DFT results

interstitial O near the Al₂O₃/GaN(0001) interface, 2.2 Å into the GaN from interface 1, the Ga face, (0001), of GaN against Al2O3, bonded to 4 Ga at charge +2, bonded to 3 Ga at charge -2 / hybrid DFT (HSE06) (remark: one site in one model) / net spin polarization N↑ − N↓ in charge state 0: 0.00 μ_B / d_min of the O atom (bond to N, q = 0): 1.435 Å / intrinsic atomic orbital charge, O atom, q = 0: -0.54 e
amorphous indium zinc oxide with an atomic In:Zn ratio of 1:2, In atom (with a share of the trapped electrons; neighbours O at 2.13, 2.18, 2.26 and 2.29 Å; nearest metal In at 3.02 Å; 2.2 Å from the defect) at an O vacancy holding one H (charge -1; as H on metal; the missing O was bonded to 3 In and 1 Zn; nearest metals In at 2.2 Å, In at 2.2 Å, Zn at 2.3 Å, In at 2.3 Å and In at 3.1 Å) / DFT (r2SCAN) (remark: such values missed their lab check, which had only other elements; a learned potential made the glass; it may ionize in a larger cell; metals trap two of the electrons, and in HSE06 such forms are almost never as stable as charge +1) / ¹¹⁵In quadrupolar coupling constant C_Q: -172 MHz / EFG tensor asymmetry: 0.36